{"formula": "CdGa4Bi4S", "sg": "R3m", "case": "(010) surface, 4.4 Å film", "xc": "HSE06 hybrid DFT", "ionization energy [eV]": 4.87}
{"formula": "PdIrMg₄Ge₂", "sg": "P-6m2, no. 187", "case": "neutral V_{Mg} (next to 3 Ge, 1 Ir, 4 Mg and 3 Pd), 32-atom supercell, referenced to the pure elements", "xc": "HSE06 hybrid DFT", "remark": "doubtful: it includes the strain energy of another functional's geometry", "E_f [eV]": 0.77}
{"formula": "NbTiHfN₃", "sg": "P3m1, no. 156", "xc": "SevenNet-0 (machine-learned potential)", "average volume per atom [Å3/atom]": 10.8}
{"formula": "GaZr₂C (11-20)", "sg": "R3m, no. 160", "case": "4.9 Å thick film", "xc": "HSE06 hybrid DFT", "electronic density of states near the Fermi level (within about 0.2 eV) [states/eV per atom]": 0.468}